- CoSb2-type RhP2, selenium incorporated on the phosphorus sublattice (SeP), Wyckoff site 4e at 0.34, 0.62, 0.13, growth conditions giving the lowest defect formation energy: r2SCAN with HSE06 band edges (remark: further charges may be stable) E_f(q = +1, E_F = E_VBM) 0.05 eV, E_f(q = 0, E_F = E_VBM) 0.84 eV